Computed values

RPBE on r²SCAN geometries gives Ag migration by the vacancy mechanism in RuTi in Pm-3m (on Ru's site, paired with a vacancy of Ru) (remark: the same calculation in r2SCAN missed its lab check; an upper bound) an activation energy for diffusion with a frozen-in vacancy concentration of 3.58 eV.
HSE06 gives a Ca–vacancy defect pair (Ca_Al–V_N) in 2H-aluminum nitride (charge +1, spin 1/2, about Cs symmetry, nucleus: Al with 4 N at 1.87 to 1.93 Å, 2.97 Å from the atom with the most spin, mean of 2 alike) (remark: the isotropic part lacks core polarization) a smallest-magnitude principal component of A(²⁷Al) of 7.10 MHz, a principal ²⁷Al hyperfine coupling of second-largest magnitude of 7.21 MHz and a largest-magnitude principal value of the ²⁷Al hyperfine tensor of 8.73 MHz.
G0W0@ωB97X-D3(BJ)//ωB97X-D3(BJ) predicts that gaseous COBr (name: bromooxocarbon) (remark: not checked against measurements) has an IE of occupied level 1, numbered from the top with degenerate levels merged of 10.2 eV, an IE of occupied level 2, numbered from the top with degenerate levels merged of 11.3 eV, an IE of occupied level 3, numbered from the top with degenerate levels merged of 11.6 eV, an IE of occupied level 4, numbered from the top with degenerate levels merged of 15.0 eV, an IE of occupied level 5, numbered from the top with degenerate levels merged of 16.3 eV and an IE of occupied level 6, numbered from the top with degenerate levels merged of 16.8 eV.
r²SCAN ΔSCF on r²SCAN+rVV10 geometries gives a surface W atom (bonded to 2 O and 10 W, and to Cl of the adsorbate; 1.1 Å below the adsorbate-free surface's top heavy atom) beside reacted SiMe3Cl (split into C3H9Si (on O) and Cl (on W)) on W(110) with one threefold-site O atom per two top-layer W atoms (2×1 periodicity) (θ = 0.88 nm⁻²) (remark: its lab check passed, but had no case like this; other products may be lower) a W 4f7/2 binding energy (referenced to the Fermi level, calibrated to one measured line) of 31.86 eV, a W 4f7/2 binding energy shift relative to the substrate peak of 0.47 eV, an initial-state contribution to the substrate-referenced tungsten 4f7/2 binding-energy shift of 0.59 eV and a relaxation contribution to the W 4f7/2 chemical shift with respect to the substrate peak of -0.12 eV.
PBEsol gives KTaO3 in its perovskite form (pseudomorphic (111) layer, equibiaxial strain -2%, crystal symmetry R-3m, pseudocubic axis convention a ≤ b ≤ c) (remark: the same calculation in r2SCAN+rVV10 missed its lab check; r2SCAN+rVV10 missed a lab check of how strain shifts anatase's soft mode; the soft mode is very sensitive to the pseudopotentials) an a-axis soft-mode frequency of 98 cm^-1, a soft-mode frequency (E ∥ b) of 98 cm^-1, a soft-mode wavenumber along c of 98 cm^-1, a fraction of the a-axis ionic permittivity due to the soft mode of 0.40, a soft-mode dielectric strength normalised to the sum over all polar phonons (E ∥ b) of 0.40 and a soft-mode fraction of the ionic dielectric constant along c of 0.40.
r²SCAN predicts that an O dangling bond (backed by one Si) near the interface of SiO2 on the polar faces of 4H-SiC (3.3 Å into the amorphous SiO2 from interface 1, the Si face, (0001), of 4H-SiC against SiO2, total charge +1, reaction: O-H + H in a bond of the channel → bare O + H2) (remark: one path at one site in one model; the bonds that change differ from those named; an end point may not be fully relaxed; the end is hardly a minimum; more than one step, with one saddle converged; the path dips below its start; only H's modes are counted; not checked against measurements) has a vibrational zero-point term in the forward activation barrier for ¹H of -0.224 eV, a ΔE_ZPE‡ (forward, D) of -0.159 eV, a ZPE(transition state) − ZPE(final state) for hydrogen of -0.022 eV, a ΔE_ZPE,rev (D) of -0.016 eV, a change in reaction energy due to zero-point energy, for hydrogen of -0.202 eV and a ZPE(final state) − ZPE(initial state), D isotope of -0.143 eV.
PBEsol predicts that sphalerite-type GaN with Be and Si occupying 8.33% and 8.33% of the cation sublattice, respectively (zero pressure, one Ga40Be4Si4N48 SQS) (remark: not checked against measurements) has an energy above the wurtzite phase of -10.5 meV per formula unit.
HSE06 predicts that an Au substitutional on Ga in GaAl7N8 in Cm (chemically ordered alloy) (remark: spin-orbit coupling matters here, and is left out; less sure for a partly filled d or f shell; the host's gap may be too narrow) has a trap level Et − Ev (+1/0) of 1.16 eV, a trap depth Ec − Et (+1/0) of 4.07 eV, a trap level Et − Ev (0/-1) of 2.00 eV, a trap depth Ec − Et (0/-1) of 3.23 eV, a trap level Et − Ev (-1/-2) of 2.62 eV and a trap depth Ec − Et (-1/-2) of 2.61 eV.
HISS gives Br on O's site in beta-Ga2O3 in C2/m (on the O site with 3 Ga neighbours at a mean 1.91 Å, net spin 1 μB at charge +2 and 0 μB at charge +1) (remark: one charge is never the lowest (negative U)) a total mass-weighted distortion ΔQ (+2/+1) of 3.25 amu^½ Å and a maximum atomic displacement between charge states +2 and +1 of 0.22 angstrom.
transition-state theory with Eckart tunneling on ωB97M-V//ωB97X-D3(BJ) predicts that the protolytic elimination of HF from RhF6 + HCOOH to form Rh(HCOO)F5 in the gas phase (remark: this method missed its lab check on rates; another path may be far faster) has a common logarithm of the limiting high-pressure reaction probability per collision at 100 °C of -13.4, a common logarithm of the limiting high-pressure reaction probability per collision at 200 °C of -11.3, a common logarithm of the limiting high-pressure reaction probability per collision at 300 °C of -9.9 and a common logarithm of the limiting high-pressure reaction probability per collision at 400 °C of -9.0.
r²SCAN predicts that Zn impurity at the Σ9 (114)[1-10] symmetric tilt grain boundary in face-centered cubic Cu (solute on the Cu site 1.0 Å away from the interface plane, boundary area of 1.08 nm² per solute atom) (remark: this method missed its lab check) has a segregation energy from substitutional solution in bulk copper (negative when the solute is bound) of -0.01 eV.
HSE06-D3(BJ)//r²SCAN+rVV10 gives the etch step (*GeH)(*Si)2SiH + H2O2(g) → (*Si)2SiH(OH) + *GeH(OH) (H2O2 breaking the Si-Ge dimer bond) on Si0.5Ge0.5(100)-(2×1), with one H on each dimer atom (at the Si that starts bonded to H at 1.49, Si at 2.35, Si at 2.36 and Ge at 2.46 Å, whose 2.46 Å bond breaks, 1.22 nm² cell) (remark: its k-points omit Γ, so the gap may be too wide; one random arrangement of the alloy) a calculated HOMO–LUMO gap of the thin slab before the step, including surface states of 2.07 eV, a pre-reaction highest occupied energy level of the slab with respect to vacuum of -5.26 eV, a LUMO level of the slab before the etch step (E_vac = 0) of -3.19 eV, a calculated gap between the highest occupied and lowest unoccupied levels of the thin slab, surface states included, after the step and loss of any gaseous product of 2.11 eV, a position of the slab's highest occupied electronic level after the step and loss of any gaseous product (vacuum level set to zero) of -5.29 eV and an E_LUMO of the reacted slab (E_vac = 0, any gas product removed) of -3.18 eV.
r²SCAN+rVV10 predicts that the reaction N-H* + N-Zr(NMe2)3* → (N)2Zr(NMe2)2* + HNMe2 (later ligand exchange; following N-H* + Zr(NMe2)4 → N-Zr(NMe2)3* + HNMe2; the grafted Zr is bonded to one NH and one NH2 of the surface) on β-Si3N4(0001) with NH2 at 6.0 × 10¹⁴ cm⁻² and NH at 6.0 × 10¹⁴ cm⁻² (simulation box cross-sectional area: 1.50 nm2) (remark: may be largely strain) has a final length of the Zr-N bond formed in the reaction of 2.23 angstrom.
HSE06 gives a C substitutional on La in A-type lanthanum(III) oxide (μ_tot(q = -3) = 2 μB, μ_tot(q = -4) = 1 μB) (remark: the same atoms are lower as another defect; such values missed their lab check) a Franck–Condon energy EFC in final charge state -3, from the ground-state geometry of initial charge state -4 of 1.04 eV, a SHR in charge state -3, from the geometry of charge state -4 of 37, an effective phonon energy ħΩ in charge state -3, along the -3/-4 configuration coordinate of 23 meV, a Franck–Condon energy EFC in final charge state -4, from the ground-state geometry of initial charge state -3 of 1.02 eV, a SHR in charge state -4, from the geometry of charge state -3 of 34 and an effective phonon energy ħΩ in charge state -4, along the -3/-4 configuration coordinate of 25 meV.
r²SCAN predicts that diffusion of the Si self-interstitial along the coincidence interface of tetragonal MoSi2(110) with Ti(0001) (matched at 4:9 surface cells, rotated by 0.1°, Ti strained by 2.8% and 2.5%) (remark: this method missed its lab check; an idealized interface; metastable, as the host can rebuild around the defect; the defect probably lies lower away from the interface) has a migration barrier in the easiest direction minus the bulk's, plus the segregation energy of -3.75 eV.
binary-encounter-Bethe (BEB) theory on G0W0 levels//ωB97X-D3(BJ) gives gaseous Ni(PF3) (name: (trifluorophosphine)nickel) (remark: not checked against measurements) a total electron ionization (EI) cross-section maximum of 11.6 Å² and an electron energy at the peak of the ionisation cross section of 111 eV.
r²SCAN+rVV10 gives 3-atom Nb cluster on α-cristobalite SiO2(101) with 4.9 F per 100 Å² (most stable structure that is 3D or stands on the surface) a minimum Nb-Nb interatomic distance in the cluster of 2.26 angstrom, a shortest distance to a surface F atom of 2.48 angstrom, a Q_Bader of the cluster of 0.23 e, a sum of the Hirshfeld spin moments of the cluster atoms of 1.0 Bohr magnetons and an adhesion energy relative to the free cluster frozen in its supported geometry (positive = bound) of 0.61 eV.
r²SCAN gives Zr migration by the vacancy mechanism in zinc-blende InP in F-43m (path: the lowest for long-range travel, on In's site, paired with a vacancy of In, charge -2) a diffusion barrier of 1.63 eV.
HSE06 on r²SCAN geometries predicts that an O atom (bonded to 3 Ga; 2.86 Å from the defect) at interstitial H (charge +1; as a hydroxyl; nearest metals Ga at 2.5 Å, Ga at 2.5 Å, In at 2.8 Å, In at 2.8 Å and Ga at 3.2 Å) in amorphous InGaZnO4 (remark: such values missed their lab check; a learned potential made the glass; includes a lasting rearrangement of the glass) has a ¹⁷O quadrupolar coupling constant C_Q of 5.23 MHz.
r²SCAN predicts that rutile GeO2 (P42/mnm) doped with Hf on 2.08% of the Ge sites (7.5×10²⁰ cm⁻³) (periodic neutral impurities, r2SCAN lattice of the undoped host, spin-orbit coupling neglected) (remark: the same calculation in HSE06 missed its lab check) has a calculated doping-induced change in the separation of the host-like conduction and valence band edges of 0.109 eV.
r²SCAN predicts that an H atom (neighbours Ga at 1.87 Å (which has 4 O), In at 1.95 Å (5 O); nearest O at 2.40 and 2.56 Å) at interstitial H (charge -1; as H on metal; nearest metals Ga at 1.9 Å, In at 1.9 Å, Ga at 3.0 Å, Ga at 3.2 Å and Ga at 3.3 Å) in amorphous oxide with a metal composition of In:Ga:Zn = 2:3:1 (remark: such values missed their lab check, which had only other elements; a learned potential made the glass; usually not the lowest form at this charge; the sign means little, as η is near 1) has a ²H quadrupole coupling constant C_Q of 0.028 MHz and an electric field gradient asymmetry parameter of 1.
r²SCAN gives a Ga atom (bonded to 4 O; 3.08 Å from the defect) at an O vacancy holding one H (charge +1; as H on metal; the missing O was bonded to 2 Ga and 1 Zn; nearest metals Ga at 1.7 Å, Zn at 2.0 Å, Ga at 2.5 Å, Zn at 2.9 Å and Ga at 3.1 Å) in amorphous Ga-Zn-O with Ga:Zn = 2:1 (remark: not checked against measurements; a learned potential made the glass; includes a lasting rearrangement of the glass; without the cell's charged background, about 0.2 eV higher per unit of positive charge; with the core hole its sign may differ) a ΔEB(Ga 1s, initial state) with respect to the pristine-film Ga average of -0.24 eV and an initial-state Ga 1s core-level binding energy shift relative to the same atom in the defect-free structure of -0.04 eV.
r²SCAN gives Al on Ge's site next to Si on Ge's site in rutile GeO2 in P42/mnm (charge -1, atom: Al with 6 O at 1.89 to 1.91 Å, part of the defect) a QTAIM atomic charge of Al in the ground state of 2.54 e.
r²SCAN on r²SCAN+rVV10 geometries gives a surface Co atom (bonded to 9 Co, and to N and 2 Si of the adsorbate; level with the adsorbate-free surface's top heavy atom) beside intact adsorbed trisilylamine on uncovered (0001) face of cobalt (θ = 1.19 nm⁻²) (remark: at best metastable, as a reacted form is lower) a Q_Bader of Co (ground state) of 0.17 e, a Q_Bader of Co (final state, incl. core-hole charge) of 0.04 e, a ground-state local spin moment of Co of 1.88 Bohr magnetons and a spin moment on the cobalt atom in the core-hole final state of 0.54 Bohr magnetons.